| formula | case | method | remark | result |
|---|---|---|---|---|
| (010)-oriented β-Ga2O3 with a hydroxylated surface (terminal OH: 5.8 × 10¹⁴ cm⁻², bridging OH: 5.8 × 10¹⁴ cm⁻²) | Ti atom (in C9H21O3Ti; bonded to 3 O, and to 3 O of the surface) of the adsorbed product of the step O-H* + Ti(OiPr)4 → O-Ti(OiPr)3* + iPrOH, coverage 0.73 per nm² | PBEsol ΔSCF on r2SCAN+rVV10 geometries | not checked against measurements; the product may have lower forms; less sure for a transition metal in a compound | core-level Ti 2p3/2 binding-energy shift (relative to Ti bonded to 4 O in gaseous Ti(OiPr)4) 0.53 eV |
| bare rutile TiO2(110) | surface Ti atom (bonded to 5 O, and to N of the adsorbate; 0.9 Å below the adsorbate-free surface's top heavy atom) beside reacted Hf(NMe2)4 (split into C6H18HfN3 (on O and Ti) and C2H6N (on Ti)), coverage 0.87 per nm² | HSE06 ΔSCF on r2SCAN+rVV10 geometries | its lab check passed, but had no case like this; other products may be lower; less sure, as electrons probably drifted into a level that the hole pulls down; less sure for a transition metal in a compound | Ti 2p3/2 BE shift from the substrate signal -0.50 eV |
| bare TiSi2 (001) substrate (C54 phase) | surface Ti atom (bonded to 7 Si, and to C of the adsorbate; level with the adsorbate-free surface's top heavy atom) beside intact adsorbed BMe3, coverage 0.64 per nm² | RPBE ΔSCF on r2SCAN+rVV10 geometries | its lab check passed, but had no case like this; the thin slab distorts; the surface is metastable, as it has a lower form; a bond of the surface opens | Ti 2p3/2 BE shift from the substrate signal 0.56 eV |
| dimerized Si(100) (2×1) with a monolayer of Cl, one on each dimer atom | Ti atom (in C4H12O4Ti; bonded to 4 O, and to Cl of the surface) of reacted Ti(OMe)4 (turned into C4H12ClO4Ti (with Cl from the slab, on Si)), coverage 0.85 per nm² | PBEsol ΔSCF on r2SCAN+rVV10 geometries | not checked against measurements; other products may be lower; less sure, as electrons probably drifted into a level that the hole pulls down; less sure for a transition metal in a compound | core-level Ti 2p3/2 binding-energy shift (relative to Ti bonded to 4 O in gaseous Ti(OMe)4) 0.01 eV |
| bare, unpassivated (100) TiN | surface Ti atom (bonded to 5 N, and to Br of the adsorbate; 0.1 Å below the adsorbate-free surface's top heavy atom; one of 3 alike) beside reacted SiBr4 (split into Br3Si (on Ti) and Br (on Ti)), coverage 0.86 per nm² | r2SCAN ΔSCF on r2SCAN+rVV10 geometries | its lab check passed, but had no case like this; other products may be lower | Ti 2p3/2 BE shift from the substrate signal 0.23 eV; Ti 2p3/2 initial-state shift vs. the substrate line 0.34 eV; screening component of the substrate-referenced titanium 2p3/2 binding-energy shift -0.11 eV |
| W(110) (clean surface) | Ti atom (bonded to 4 Cl, and to 4 W of the surface) of intact adsorbed TiCl4, coverage 0.88 per nm² | r2SCAN ΔSCF on r2SCAN+rVV10 geometries | not checked against measurements; at best metastable, as a reacted form is lower; less sure for a transition metal in a compound | work-function-corrected Ti 2p3/2 binding energy shift vs. Ti with 4 bonded Cl neighbours in TiCl4 vapour (Φ of the adsorbate-free surface added) -5.61 eV; titanium 2p3/2 chemical shift (initial-state part, relative to titanium bonded to 4 Cl in TiCl4 vapour, after adding the work function of the surface without adsorbates) -1.95 eV; final-state (FS) term of the Ti 2p3/2 CLS (ref. Ti bound to 4 Cl in TiCl4 gas, adsorbate-free surface WF added) -3.66 eV |
| Ag(111) (clean surface) | Ti atom (in Cl3Ti; bonded to 3 Cl, and to 3 Ag of the surface) of the adsorbed product of the step TiCl4 → TiCl3* + Cl*, coverage 0.87 per nm² | r2SCAN ΔSCF on r2SCAN+rVV10 geometries | not checked against measurements; the product may have lower forms; less sure for a transition metal in a compound | work-function-corrected Ti 2p3/2 binding energy shift vs. Ti with 4 bonded Cl neighbours in TiCl4 vapour (Φ of the adsorbate-free surface added) -5.21 eV; titanium 2p3/2 chemical shift (initial-state part, relative to titanium bonded to 4 Cl in TiCl4 vapour, after adding the work function of the surface without adsorbates) -1.33 eV; final-state (FS) term of the Ti 2p3/2 CLS (ref. Ti bound to 4 Cl in TiCl4 gas, adsorbate-free surface WF added) -3.88 eV |
| (111) surface of iridium with 25% of its fcc hollows occupied by oxygen in a 2×2 superstructure | Ti atom (in Br3Ti; bonded to 3 Br, and to 2 O of the surface) of reacted TiBr4 (split into Br3Ti (on Ir and O) and Br (on Ir)), coverage 0.98 per nm² | RPBE ΔSCF on r2SCAN+rVV10 geometries | not checked against measurements; other products may be lower; less sure for a transition metal in a compound | work-function-corrected Ti 2p3/2 binding energy shift vs. Ti with 4 bonded Br neighbours in TiBr4 vapour (Φ of the adsorbate-free surface added) -3.06 eV |
| Mo(110) (clean surface) | Ti atom (in I3Ti; bonded to 3 I, and to 4 Mo of the surface) of reacted TiI4 (split into I3Ti (on Mo) and I (on Mo)), coverage 0.89 per nm² | PBEsol ΔSCF on r2SCAN+rVV10 geometries | not checked against measurements; other products may be lower; less sure for a transition metal in a compound | core-level Ti 2p3/2 binding-energy shift (relative to Ti bonded to 4 I in gaseous titanium tetraiodide, after adding the adsorbate-free surface's work function) -4.33 eV |